First-principles data

Compound, Symmetry, Case, Theory, Remark, Result
beta-Ga2O3, C2/m, "interstitial Li, charge +1", PBEsol, -, on-site spring constant k_min of lithium in the most compliant direction 2.9 eV/Å²; on-site force constant of Li along the intermediate principal axis 5.8 eV/Å²; on-site spring constant k_max of lithium in the direction of greatest stiffness 15.8 eV/Å²
OZn, -, "Li in an interstitial position, charge +1", HSE06, -, on-site spring constant k_min of lithium in the most compliant direction 4.2 eV/Å²; on-site force constant of Li along the intermediate principal axis 6.5 eV/Å²; on-site spring constant k_max of lithium in the direction of greatest stiffness 6.5 eV/Å²
Si, -, "substitutional Li dopant, charge -1, 2 unpaired electrons", r2SCAN, "rough, as its electronic state depends on the k-points; rough, as an atom is too loosely held to be harmonic", on-site spring constant k_min of lithium in the most compliant direction 3.2 eV/Å²; on-site force constant of Li along the intermediate principal axis 3.2 eV/Å²; on-site spring constant k_max of lithium in the direction of greatest stiffness 6.0 eV/Å²
4H-SiC, P63mc, "Li on C's site, 4H polytype, quasi-cubic (k) C site, charge +3, Li relaxed off the site, like an interstitial beside a vacancy", HSE06, "from a small supercell, whose images affect the defect strongly", on-site spring constant k_min of lithium in the most compliant direction 7.5 eV/Å²; on-site force constant of Li along the intermediate principal axis 12.5 eV/Å²; on-site spring constant k_max of lithium in the direction of greatest stiffness 12.8 eV/Å²
InP, -, "Li-on-In substitution, charge -2", PBEsol, -, onsite force constant Φii of the lithium atom along any direction 3.8 eV/Å²